Computed values

crystal  space group  system  method  remark  result
Si(100)-(2×1):H surface (initially one H per dimer atom) with HCl added at a coverage of 1.7 nm⁻²  -  recoil ejection of Cl from the surface, primary knock-on atom Cl in the topmost position, 1 Cl–Si bond to the slab, directed along the normal toward vacuum, 1.18 nm² cell, 0 K  RPBE on r2SCAN geometries  the same calculation in r2SCAN missed its lab check on differences between elements' cohesive energies  frozen-atom removal energy (to take neutral Cl far away with every atom frozen) 3.82 eV
NH adsorbed on the Hf/N-terminated HfN(100) surface  -  -  rev-vdW-DF2  the program warned about an electronic state  shortest bond from adsorbate N to surface Hf 1.86 Å; N-H bond length within the adsorbate 1.02 Å
gas-phase oxidative addition Ru(tmm)(CO)2 + SiH2Cl2 → Ru(SiH2Cl)(tmm)Cl(CO)2  -  tmm: trimethylenemethane  transition-state theory with Eckart tunneling on PW6B95-D3(BJ)//ωB97X-D3(BJ)  the same calculation in ωB97M-V missed its lab check on rates; overstated, as the saddle lies below the reactants; may be far slower at low pressure; the pair may be trapped as a complex  log10 of the rate constant in cm³ molecule⁻¹ s⁻¹ (100 °C, high-pressure limit) -14.0; log10 of the rate constant in cm³ molecule⁻¹ s⁻¹ (200 °C, high-pressure limit) -14.4; log10 of the rate constant in cm³ molecule⁻¹ s⁻¹ (300 °C, high-pressure limit) -14.6; log10 of the rate constant in cm³ molecule⁻¹ s⁻¹ (400 °C, high-pressure limit) -14.8
reaction Al(iPr-amd)(C2H5)* → Al(C2H5)* + iPr-amd* on Al-terminated θ-CuAl2(001)  -  iPr-amd: N,N'-diisopropylacetamidinate  rev-vdW-DF2  DFT didn't follow the whole path  Al-N distance in the transition state (breaking bond) 2.07 Å; magnitude of the transition state's imaginary frequency (rigid slab) 89 cm-1; net Bader charge on the adsorbate in the transition state -0.76 e; zero-point correction to the forward barrier 0.00 eV
clean C54-TiSi₂(001)  -  reaction Ru(acac)2(CO)2 → Ru(acac)2(CO)* + CO* (with further changes of bonds; Ru(acac)2(CO)2 = bis(acetylacetonato)dicarbonylruthenium), 1.57 nm² surface unit cell, gas-phase pressure of 10 Pa  transition-state theory on rev-vdW-DF2//r2SCAN+rVV10  this method missed its lab check on sticking probabilities; a lower path may exist; a lower, reacted state exists; includes a rearrangement of the surface; other bonds change too; the adsorbed molecule has a nearly broken bond; the product can fall back, so it assumes a further step that takes 1 s; the slab has a lower form; with estimated vibrations  log10 of the net rate per site in s⁻¹, ignoring competing reactions (150 °C) -14.2; log10 of the net rate per site in s⁻¹, ignoring competing reactions (250 °C) -11.3; log10 of the net rate per site in s⁻¹, ignoring competing reactions (350 °C) -9.4; log10 of the net rate per site in s⁻¹, ignoring competing reactions (450 °C) -8.0
the reaction CH3C* → CH2C* + H* on Mo(111)  -  -  harmonic transition-state theory on rev-vdW-DF2  this method missed its lab check on barriers  log10 of the forward rate constant in s⁻¹ (200 °C) 10.4; log10 of the forward rate constant in s⁻¹ (300 °C) 10.8; log10 of the forward rate constant in s⁻¹ (400 °C) 11.1; log10 of the backward rate constant in s⁻¹ (300 °C, per site at unit coverages) 7.2
h-BN  P63/mmc  Si on B's site  DD-RSH-CAM  this method missed its lab check on levels  emission width at 300 K (hole capture at charge 0) 0.90 eV
amorphous In-Zn-O with In:Zn = 2:1  -  O atom (bonded to 2 In and 1 Zn; 3.71 Å from the defect) at an O vacancy (charge +2; the missing O was bonded to 3 In; nearest metals In at 2.1 Å, In at 2.6 Å, In at 3.4 Å, In at 3.5 Å and In at 3.5 Å)  HSE06 on r2SCAN geometries  such values missed their lab check; a learned potential made the glass  quadrupole coupling C_Q of ¹⁷O 5.13 MHz
the aqueous cleavage of the Si-Si bond of SiH2(OH)-SiH2PH2 (a cluster model of phosphorus-doped silicon) by OH⁻  -  3 further explicit waters, etchant at 1 mol/L, associative path  B3LYP-D4/C-PCM  this method missed its lab check  Gibbs energy rise at 25 °C (between the two points that set ωB97M-V's barrier) 64.9 kJ/mol
a 6-atom Al cluster on Al(111)  -  lowest flat-lying form  r2SCAN+rVV10  -  shortest Al-Al distance within the cluster 2.68 Å; shortest distance to a surface Al atom 2.72 Å; net Hirshfeld spin moment on the cluster 0.0 μB; adhesion energy against the free cluster frozen in this shape (positive if bound) 9.35 eV
gas-phase reaction NbCl5(PMe3) → NbCl5 + PMe3  -  -  r2SCAN-D4//PBE0-D3(BJ)  not checked against measurements  bond dissociation enthalpy at 298 K 122.0 kJ/mol
gas-phase ion-pair formation e⁻ + SiH2(SMe) → SiH2⁺ + SMe⁻ + e⁻  -  -  ωB97M-V//ωB97X-D3(BJ)  not checked against measurements  thermochemical threshold energy at 0 K 9.85 eV